Within MACE-MPA-0 (machine-learned potential), SnSiO4 (Cc) is found to have a formation energy per atom of -2.21 eV per atom.
Within SevenNet-l3i5 (machine-learned potential), Na4MnTe2Cl2 (I4/mmm, No. 139) (remark: not the ground state) is found to have a formation energy per atom of -1.05 eV per atom.